Formula	Case	Method	Harmonic vibrational frequency (64-site supercell, single k-point) [cm-1]
diamond cubic Si	N–vacancy pair, charge +1, C3v symmetry, local vibrational mode: the only one, 2-fold degenerate	PBEsol at r²SCAN's lattice	668